Calculated properties

tetragonal MoNi (space group P4/nmm, #129), keeping the TaNi lattice by HISS => frequency of the lowest Γ-point optical mode (negative values denote imaginary frequencies) -244.7 cm⁻¹
monoclinic Tl$_3$TeBr (space group C2/m, #12), biaxially strained by +1.5% in the (100) plane by r²SCAN => frequency of the lowest Γ-point optical mode (negative values denote imaginary frequencies) 16.23 cm⁻¹
Sb2Se3 (space group P-3m1) by rVV10 => frequency of the lowest Γ-point optical mode (negative values denote imaginary frequencies) 48.35 cm⁻¹
tetragonal TaAgPtPd (space group I$\bar{4}$m2, #119) by GGA-PBEsol => frequency of the lowest Γ-point optical mode (negative values denote imaginary frequencies) 113.5 cm⁻¹, basal-plane ρ$_e$-ph at 300 K 33.82 μΩ·cm, phonon-limited resistivity along the c axis at 300 K 136.1 μΩ·cm, λ 0.516, electron mean free path at 300 K 3.910 nm
trigonal Ba$_3$SrNb$_2$O$_9$ (space group P$\bar{3}$m1, #164), biaxially strained by -4.5% in the (10$\bar{1}$0) plane by GGA-PBEsol => frequency of the lowest Γ-point optical mode (negative values denote imaginary frequencies) -130.1 cm⁻¹
monoclinic ordered In$_{0.25}$Ga$_{0.5}$Al$_{0.25}$Sb$_{0.5}$As$_{0.5}$ (space group Cm, #8) by LDA => frequency of the lowest Γ-point optical mode (negative values denote imaginary frequencies) 45.56 cm⁻¹
orthorhombic ordered GaP$_{0.6}$As$_{0.4}$ (space group Imm2, #44) by PET-MAD-S 1.6+D3(BJ) (machine-learned potential) => frequency of the lowest Γ-point optical mode (negative values denote imaginary frequencies) 71.57 cm⁻¹, average lattice thermal conductivity at 300 K 32.86 W/m-K, isotropic average of the lattice thermal conductivity tensor at 300 K in the absence of isotopic disorder 33.77 W/m-K
wurtzite GaP, at a pressure of 0.5 GPa by GGA-PBEsol => frequency of the lowest Γ-point optical mode (negative values denote imaginary frequencies) 72.90 cm⁻¹, mean electronic dielectric constant ε$_∞$ 10.34, long-wavelength index of refraction (isotropic average) 3.215 [experiment: GaP (F-43m) at ambient pressure: refractive index 3.36 (at 640 nm); GaP (cubic, F-43m) at ambient pressure: electronic permittivity 9.1]